We ran hybrid DFT (HSE06) on a neutral Se_Te center in a sheet of Bi2Se2Te (supercell of 35 atoms) and found that its EA is 4.90 eV.